DFT results

r2SCAN+D3(BJ) gives rhombohedral Au$_{2}$AgIn$_{2}$Sn (R3m) a mean density of states in a window of roughly ±0.2 eV centred on E$_{F}$ of 0.344 states/eV per atom.
GGA-PBEsol gives MoCo3B2 (P6/mmm) (on the lattice of NbCo3B2) (remark: doubtful) a mean density of states in a window of roughly ±0.2 eV centred on E$_{F}$ of 0.838 states/eV per atom.
DFT-LDA gives half-Heusler ErNiSb a mean density of states in a window of roughly ±0.2 eV centred on E$_{F}$ of 3.549 states/eV per atom, a Fermi velocity averaged over the Fermi surface of 0.482 10⁵ m/s, a spin polarization near E$_{F}$ of -93.20 % and a highest spin magnetic moment among all atomic sites of 2.583 Bohr magnetons.
GGA-PBEsol gives In4Bi3Sb (I4mm) a mean density of states in a window of roughly ±0.2 eV centred on E$_{F}$ of 0.263 states/eV per atom.
GGA-PBEsol predicts that monoclinic HgInSb (C2/m) (fixed HgBiSb cell) has a mean density of states in a window of roughly ±0.2 eV centred on E$_{F}$ of 0.534 states/eV per atom.
SCAN predicts that tetragonal GaIn$_{2}$AlN$_{4}$ (P4/mmm) has a mean density of states in a window of roughly ±0.2 eV centred on E$_{F}$ of 0.078 states/eV per atom.
r²SCAN predicts that trigonal Ru$_{3}$Co$_{4}$Sn$_{2}$ (P-3m1) (fixed Fe$_{3}$Co$_{4}$Sn$_{2}$ cell) has a mean density of states in a window of roughly ±0.2 eV centred on E$_{F}$ of 0.945 states/eV per atom, a spin polarization near E$_{F}$ of -24.40 % and a highest spin magnetic moment among all atomic sites of 1.716 Bohr magnetons.
HSE predicts that rock-salt InP (Fm-3m) has a mean density of states in a window of roughly ±0.2 eV centred on E$_{F}$ of 0.444 states/eV per atom and a Fermi velocity averaged over the Fermi surface of 7.550 10⁵ m/s.